Simulation summary

With HSE06, we obtain for ordered Cd0.25Mg0.125Hg0.375Zn0.25S (C2, monoclinic) a calculated energy band gap of 1.81 eV.

Calculations on CaTi2WO8 (100) (C2/m, monoclinic) (3.5 Å film) with HSE06 yield a CBM depth below vacuum of 4.03 eV.